DFT results

Calculations on CoPdNi₄ (C2/m) with r2SCAN yield a magnetic moment per atom of 0.9 μB per atom.